Crystal & Case & Functional & Remark & Largest Co-Co bond length change upon adsorption [Å] \\
\hline
dicobalt hexacarbonyl tert-butylacetylene adsorbed on fluorinated bixbyite Y2O3(111), with 3.1 bridging F per nm² & adsorbed without dissociation, 0.52/nm² & r2SCAN+rVV10 & a bond of the surface opens & 0.017 \\